Computed values

Task: estimate the r2SCAN+rVV10 result for MnRh2Al4 (space group P4/mmm) (keeping the MnRh2Cd4 lattice).
Answer: density of states N(E) averaged over approximately E_F ± 0.4 eV 0.473 states/eV per atom and maximum local spin moment 4.019 μB

Q: What does PET-OMAD-S+D3(BJ) (machine-learned potential) give for C6H6BrN (space group P21/m) (at a pressure of 6 GPa)?
A: The wavenumber of the lowest-lying optical phonon at the Brillouin zone centre (negative if imaginary) is 46.21 cm⁻¹.

Task: estimate the r2SCAN+rVV10 result for C4H9PO4S (space group Pc) (uniaxially strained by +2% along [001]) (remark: doubtful).
Answer: electron effective mass m* 3.36 m₀

Task: estimate the DFT-HSE06 result for Ta4ReS10 (space group Cm) (remark: doubtful: it includes the strain energy of another functional's geometry).
Answer: formation energy per atom -1.10 eV per atom

Q: What does SevenNet-l3i5 (machine-learned potential) give for Co2Fe3Ni2 (space group R3m)?
A: The elastic stiffness c44 is 77.09 GPa, the Voigt-Reuss-Hill Poisson ratio ν_VRH is 0.336, the polycrystalline longitudinal elastic wave velocity v_l is 6.848 km s⁻¹, the aggregate shear-wave velocity V_S is 3.403 km s⁻¹ and the θ_D from elastic constants is 508.9 K.

Task: estimate the DFT (LDA) result for Mg2HgSnSe4 (space group Pmm2) (remark: doubtful: it includes the strain energy of another functional's geometry).
Answer: formation energy per atom -0.74 eV per atom

Task: estimate the DFT-r2SCAN result for Ni3Cd4 (space group R-3m).
Answer: density of states N(E) averaged over approximately E_F ± 0.2 eV 0.503 states/eV per atom

Task: estimate the DD-RSH-CAM result for C4H5NO4Te (space group P-1).
Answer: calculated E_g 4.08 eV

Q: What does DFT (LDA) give for CdClI (space group P21/m) (uniaxially strained by +2.4% along [001]) (remark: doubtful: it relaxed to a cell whose proportions differ from the given one's by over 8%)?
A: The E(ε) − E(0) is 2.178 meV/atom and the tension-positive uniaxial stress is 1.073 GPa.

Task: estimate the PET-MAD-S 1.6 (machine-learned potential) result for In3Ga4P6As (space group Cm) (-2.25% biaxial strain parallel to (100), zero out-of-plane strain).
Answer: E(ε) − E(0) 12.84 meV/atom and average in-plane stress (tensile positive) -4.193 GPa

Task: estimate the DFT-PBEsol result for ordered Mg0.25Zn0.75S0.75Se0.25 (space group Cm).
Answer: B_0 69 GPa

Task: estimate the DFT (LDA) result for Na2Bi2O2SSe (space group P4mm).
Answer: electron effective mass m* 0.23 m₀

Q: What does SevenNet-l3i5 (machine-learned potential) give for Mn2O3 (space group R-3) (-1% biaxial strain in the (0001) plane) (remark: doubtful)?
A: The E(ε) − E(0) is 1.122 meV/atom and the average in-plane stress (tensile positive) is -2.524 GPa.

Task: estimate the r2SCAN+D3(BJ) result for Al2B4N3As3 (space group Amm2).
Answer: formation energy per atom -0.20 eV per atom

Task: estimate the DFT-r2SCAN result for TaZr2Ru4Ge2Si2 (space group Immm).
Answer: formation energy per atom -0.64 eV per atom

Task: estimate the DFT-HSE06 result for CaBi2O6 (space group P-31m) (+1% biaxial strain parallel to (10-10), zero out-of-plane strain).
Answer: calculated direct gap E_g,dir 2.943 eV, direction-averaged hole mass m_h (harmonic mean) 3.956 m₀, E(ε) − E(0) 1.393 meV/atom and average in-plane stress (tensile positive) 1.879 GPa

Q: What does DFT (LDA) give for Pb3SnSeTe2S (space group Pmm2) (remark: doubtful: the gap is so narrow that the bands may be crossed or inverted)?
A: The calculated direct gap E_g,dir is 0.044 eV.

Q: What does DFT-PBEsol give for Mg3LaSc2 (space group P4/mmm) (remark: without LO-TO splitting)?
A: The highest-frequency Γ mode without LO–TO splitting is 263 cm⁻¹.

Task: estimate the DFT-r2SCAN result for ordered Ni5Al0.5Ga0.5As (space group I4/mmm).
Answer: a 5.123 Å, c-axis length 12.67 Å, density ρ 8.325 g/cm3 and ⟨d_NN⟩ 2.371 Å

Q: What does GLLB-SC give for selenium monosulfide (space group P1) (biaxially strained by +1% in the (001) plane) (remark: doubtful)?
A: The electron effective mass m* is 1.23 m₀.

Task: estimate the PET-OMat-S (machine-learned potential) result for YZn3Al2 (space group Cmmm).
Answer: wavenumber of the lowest-lying optical phonon at the Brillouin zone centre (negative if imaginary) 65.34 cm⁻¹

Task: estimate the PET-OMat-S (machine-learned potential) result for BeZn4S5 (space group R3m).
Answer: elastic stiffness c44 33.03 GPa, Voigt-Reuss-Hill Poisson ratio ν_VRH 0.285, polycrystalline longitudinal elastic wave velocity v_l 5.716 km s⁻¹, aggregate shear-wave velocity V_S 3.135 km s⁻¹ and θ_D from elastic constants 389.6 K

Task: estimate the DFT (LDA) result for V2MoC2 (space group Cmc21) (keeping the V2CrC2 lattice).
Answer: density of states N(E) averaged over approximately E_F ± 0.2 eV 0.543 states/eV per atom

Task: estimate the r2SCAN+rVV10 result for HgMn3Se3Te (space group P3m1) (spins ferromagnetic).
Answer: maximum local spin moment 4.556 μB